DFT results

We ran r²SCAN on Al₂PdPtZr₂ in P-6m2, No. 187 (using the Zr₂PtPdGa₂ cell parameters) and found that its (ρλ)_c is 4.819 10⁻¹⁶ Ω m².